First-principles data

HSE gives an O vacancy in amorphous In-Zn oxide (In:Zn = 1:3) (mean over 10 sites with 1 In + 3 Zn around the O site) (remark: a learned potential made the glass; not checked against measurements; the RPA puts such levels lower in energy; leaves out sites that trap nothing; some of its traps are shallow in r2SCAN, and may ionise in a larger cell) a transition level below conduction band (+2/0, with both charges kept at one site) of -0.16 eV.

ωB97M-V//PBE0-D3(BJ) gives the gas-phase reaction Al(MeCp)(CH3)2 → Al(MeCp) + C2H6 (remark: not checked against measurements) a reaction enthalpy at 298 K of 51.2 kJ/mol.

optB88-vdW//rev-vdW-DF2 predicts that Rh(CH3C(O)CC(CH3)O)(CO)2 adsorbed on a (110)-oriented RhAl substrate with a mixed Al/Rh terminating layer (remark: the same calculation in rev-vdW-DF2 missed its lab check) has a formation energy (against Rh(s), CH4(g), H2O(g) and H2(g)) of 6.68 eV.

B2GP-PLYP-D3(BJ)//ωB97X-D3(BJ) gives the ionizing collision of an electron with a free MoCl5 molecule producing MoCl4 + Cl⁺ + 2e (remark: not checked against measurements) a thermochemical threshold energy at 0 K of 14.90 eV.